We ran r²SCAN shifted to the HSE06 gap on LiTlY2S4 in Cmcm and found that its long-wavelength index of refraction is 2.42, its ε∞ is 5.84, its refractive index at 589 nm is 2.57, its birefringence in the long-wavelength limit is 0.044, its birefringence (λ = 589 nm) is 0.053 and its direct absorption onset at α = 1 μm⁻¹ is 2.71 eV.
When Rb2U3RuO12 in R-3m is calculated with DFT-r2SCAN, the VB1–VB2 splitting in the spin channel of the VBM is 0.52 eV.